Calculated properties

With RPBE//rev-vdW-DF2, we obtain for NH<sub>3</sub>(ads) → NH<sub>2</sub>(ads) + H(ads) on Rh(111) at a CH<sub>2</sub>CHCH<sub>2</sub> precoverage of 3.0 nm⁻² (1.01 nm² cell) (remark: not checked against measurements) a reaction energy with each species adsorbed separately of 0.23 eV.
Calculations on (111) cleavage with H occupying interstitial sites on the fracture plane in germanium [Fd-3m, no. 227] (14.31 H per nm² or 2 per primitive cell of the plane, neutral cell, cut between atomic planes 2.46 Å apart, with H on the relaxed surface after cleaving) with r2SCAN yield a Bader charge on H (lower of 2 distinct values) of -0.31 e, a net Bader charge of hydrogen, the higher of its 2 different values of -0.30 e, a minimum H-Ge distance of 1.543 Å and a vertical position of H with respect to the outermost host atom (positive outward) of 1.54 Å.
Calculations on solid Ir(C6H8)(C5H4Me) (C6H8 has SMILES C1=CCCC=C1) (molecular crystal, space group P21/c, 4 formula units per primitive cell) with r²SCAN+rVV10//rev-vdW-DF2 (remark: the same calculation in rev-vdW-DF2 missed its lab check on differences between like compounds; melting and decomposition are ignored) yield a base-10 logarithm of the vapor pressure in Pa at 25 °C of -1.4, a base-10 logarithm of the vapor pressure in Pa at 75 °C of 1.2, a base-10 logarithm of the vapor pressure in Pa at 125 °C of 3.1 and a subl. temp. (VP = 1 mmHg) of 372 K.
Calculations on Sn on Se's site in free-standing monolayer 2H-WSe2 with r²SCAN+rVV10 + spin-orbit coupling (remark: such values missed their lab check) yield an E(1+/0) - E<sub>VBM</sub> of -0.19 eV, an E<sub>CBM</sub> - E(1+/0) of 1.61 eV, a (+1/0) charge transition level relative to the vacuum level of -5.28 eV, an E(0/1-) - E<sub>VBM</sub> of 0.85 eV, an E<sub>CBM</sub> - E(0/1-) of 0.56 eV and a (0/-1) charge transition level relative to the vacuum level of -4.24 eV.
With r2SCAN, we obtain for thallium impurity at the CSL Σ5 (310)[001] symmetric tilt boundary in fcc gold (substituting on the most compressed Au site, one solute atom per 0.54 nm²) (remark: this method missed its lab check) a segregation energy from substitutional solution in bulk gold (negative when the solute is bound) of -0.07 eV.
With CCSD(T)//ωB97X-D3(BJ), we obtain for dissociative attachment of a free electron to an isolated OsS molecule to form Os⁻ and S (remark: not checked against measurements; includes a large, rough spin-orbit shift) a thermochemical onset at 0 K of 2.98 eV.
With rev-vdW-DF2 on r²SCAN+rVV10 geometries, we obtain for Pt single atom on divacancy-defective freestanding h-BN monolayer (remark: not checked against measurements; assumes that the spin changes freely; leaving the opening costs more) an activation energy for penetration of the sheet from the site where it lands of 0.26 eV.
Calculations on SiF(CH<sub>3</sub>)<sub>3</sub>(ads) on Ru(0001) with r²SCAN+rVV10//rev-vdW-DF2 (remark: the same calculation in rev-vdW-DF2 missed its lab check) yield an adsorbate binding energy (negative = attractive) of -0.66 eV and an E<sub>f</sub> (vs. CH<sub>4</sub>(g), SiH<sub>4</sub>(g), HF(g), H<sub>2</sub>(g)) of -1.40 eV.
Calculations on the second intermediate along the pathway by which HF breaks the Si–Ge bond of SiH<sub>2</sub>(OH)-GeH<sub>3</sub> (a cluster representing SiGe) in water (3 further explicit waters, etchant at 1 mol/L, associative path; at this point: with the bond broken and a new group on the center) with ωB97M-V/SMD//B3LYP-D4 yield an IAO charge on the central Si atom of 1.45 e, a partial charge on the leaving germanium from intrinsic atomic orbital analysis of -0.32 e and a Wiberg bond index of the newly formed Si–F bond of 0.61.
With TASK, we obtain for V_O near the a-SiO<sub>2</sub>/a-InGaZnO<sub>4</sub> interface (0.8 Å into the amorphous InGaZnO4 from interface 1, at a site bonded to 1 Ga + 1 In + 1 Si) (remark: one site in one model; one charge is only metastable; the glass itself may hold the carrier; a lower structure may be missing; the same calculation in HSE06 missed its lab check) a Fermi level above the amorphous InGaZnO<sub>4</sub> VBM at which charge states +2 and +1 have equal formation energy of 2.68 eV.
Calculations on the gas-phase reaction RhH(PF3)4 → RhH(PF3)3 + PF3 with PBE0-D3(BJ) yield a r(Rh-P), leaving ligand, reactant geometry of 2.226 Å, a total Wiberg-Mayer bond order to the leaving ligand of 0.60, a k<sub>rel</sub> (relaxed force constant) of the bond undergoing dissociation of 206 N/m, a total Bader charge of the departing ligand in the reactant complex of 0.10 e and a bond snapping energy (electronic, unrelaxed fragments) of 212 kJ/mol.
With r²SCAN ΔSCF on r²SCAN+rVV10 geometries, we obtain for a surface Ti atom (bonded to 5 N, and to I of the adsorbate; level with the adsorbate-free surface's top heavy atom; one of 2 alike) beside intact adsorbed SiH2I2 on clean TiN(100) slab (coverage 0.86 per nm²) (remark: its lab check passed, but had no case like this; partly dissociated, with a bond stretched by over 18%; its calibration, in a metal, may not carry over) an E<sub>B</sub>(Ti 2p3/2) (E<sub>F</sub> = 0, calibrated to one experimental line) of 454.99 eV.
With ωB97M-V with measured sublimation enthalpies and rev-vdW-DF2's formation energy of the solid, we obtain for MoCl<sub>5</sub>(g) + 13/4 SiH<sub>3</sub>Cl(g) → MoSi<sub>2</sub>(s) + 5/4 SiCl<sub>4</sub>(g) + 13/4 H<sub>2</sub>(g) + 13/4 HCl(g) (remark: this method missed its lab check) a 298 K reaction enthalpy of -4.38 eV.
Calculations on the gas-phase reaction W(CO)<sub>4</sub>(N<sub>2</sub>)⁻ → W(CO)<sub>3</sub>(N<sub>2</sub>)⁻ + CO with ωB97M-V//ωB97X-D3(BJ) (remark: not checked against measurements) yield a 0 K dissociation energy of 1.97 eV.
Calculations on an O atom (bonded to 2 Ga and 2 Zn at 1.86 to 2.33 Å) in amorphous GaZnO_x (Ga/Zn = 2/1) (defect-free, quenched sample 1) with LAK on r²SCAN geometries (remark: such values missed their lab check; a learned potential made the glass) yield an oxygen-17 quadrupolar coupling C_Q of -3.73 MHz.
Calculations on the reactant complex of the gas-phase ligand exchange NiCp2 + AlCl3 → NiCpCl + AlCpCl2 (triplet) with ωB97M-V//ωB97X-D3(BJ) (remark: not checked against measurements) yield an enthalpy at 298 K with respect to the infinitely separated reactants of -36.2 kJ/mol.
With r²SCAN+rVV10, we obtain for the reaction SiH4(g) → SiH3* + H* (dissociative adsorption) at the two atoms of one dimer (bare Si and bare Si) on H/Si(001)-(2×1), H-covered everywhere but the reaction site (2.36 nm² cell) an interatomic distance of the newly created Si-Si bond in the reaction product of 2.35 Å and a length of the newly formed H-Si bond in the product of 1.49 Å.
With LAK on r²SCAN geometries, we obtain for an O atom (bonded to 3 In; 1.91 Å from the defect) at interstitial H (charge +1; as a hydroxyl; nearest metals In at 2.9 Å, In at 2.9 Å, In at 2.9 Å, In at 3.1 Å and In at 3.1 Å) in amorphous-phase In<sub>2</sub>O<sub>3</sub> (remark: such values missed their lab check; a learned potential made the glass) an oxygen-17 quadrupolar coupling C_Q of 2.94 MHz.
Calculations on the As<sub>i</sub> defect in magnesium aluminate spinel [Fd-3m, no. 227] (with the pure elements as reservoirs) with HSE06 (remark: a lower state may be missing; the guest may have taken a host atom's site; not checked against measurements) yield a formation energy E<sub>f</sub> of the defect with charge -3 for a Fermi level at the top of the valence band of 25.35 eV.
With r2SCAN, we obtain for an O atom (bonded to 2 Ga and 1 Zn; 3.69 Å from the defect) at an O vacancy holding one H (charge +1; as H on metal; the missing O was bonded to 3 In and 1 Zn; nearest metals In at 2.1 Å, In at 2.3 Å, In at 2.4 Å, Zn at 2.4 Å and Zn at 3.0 Å) in amorphous-phase InGaZnO<sub>4</sub> (remark: not checked against measurements; a learned potential made the glass; without the cell's charged background, about 0.2 eV higher per unit of positive charge; with the core hole its sign may differ) an O 1s binding energy shift in the initial-state approximation, relative to the O mean in the pristine film of -0.59 eV and a defect-induced initial-state shift in the O 1s binding energy of the same atom of 0.00 eV.
With LAK on r²SCAN geometries, we obtain for an In atom (bonded to 5 O; 3.42 Å from the defect) at interstitial H (charge -1; as a hydroxyl; nearest metals In at 2.6 Å, In at 2.6 Å, In at 3.2 Å, Ga at 3.2 Å and In at 3.3 Å) in amorphous In-Ga oxide (In:Ga = 3:1) (remark: such values missed their lab check, which had only other elements; a learned potential made the glass; it may ionize in a larger cell; metals trap two of the electrons, and in HSE06 such forms are almost never as stable as charge +1) a ¹¹⁵In quadrupolar coupling constant C_Q of 191 MHz.
Calculations on an O atom (bonded to 2 Ga and 1 Zn; 2.73 Å from the defect) at interstitial H (charge -1; as H on metal; nearest metals Zn at 1.7 Å, Zn at 1.8 Å, Ga at 2.5 Å, Zn at 3.1 Å and Ga at 3.3 Å) in amorphous GaZnO_x (Ga/Zn = 1/1) with r2SCAN (remark: such values missed their lab check; a learned potential made the glass; usually not the lowest form at this charge) yield an oxygen-17 quadrupolar coupling C_Q of 5.98 MHz and a quadrupolar asymmetry parameter η<sub>Q</sub> of 0.52.
With r2SCAN, we obtain for interstitial H in a stack of amorphous HfO2 and amorphous SiO2 between TiN(001) electrodes with 1.7 more O per nm² (1.0 Å from the electrode's outer plane at interface 1 (with the amorphous HfO2), 8.6×10¹³ per cm²) (remark: one site in one model; only its sign was checked against measurements) an electron injection barrier shift (positive = EWF increase) of -0.06 eV.
With optB88-vdW//r²SCAN+rVV10, we obtain for the reaction O-[C3H9Si]* + Hf(NMe2)4 → O-Hf(NMe2)3* + [C3H9Si]NMe2 (Hf(NMe2)4 = tetrakis(dimethylamido)hafnium) at a full inhibitor layer of (dimethylamino)trimethylsilane (bound by SiMe3(NMe2) + H* → SiC3H9* + C2H7N; 2.7 per nm²), less one molecule per cell, on native oxide of tungsten, modeled as amorphous WO<sub>3</sub> with 4.1 OH per nm² (1.46 nm² cell) (remark: not checked against measurements; from a constrained structure, not a true saddle; one patch of a glass that a learned potential made; the constraint may raise the top) an E<sub>TS</sub> − E(separated reactants) of 1.32 eV and an activation barrier relative to the adsorbed state of 2.35 eV.